Calculated properties

Compound	Symmetry	Functional	EFG V_zz (Au) [×10²¹ V/m²]	Asymmetry parameter η of the Au EFG tensor	Au quadrupolar coupling constant C_Q (absolute value) [MHz]	Au NQR frequency ν_NQR (highest line) [MHz]
NiPd2Au	R-3m	r²SCAN	6.94	0.00	91.8	45.9
AgAuSe4 (silver gold selenide)	P21/m, #11	r²SCAN+rVV10	22.1	0.10	293	147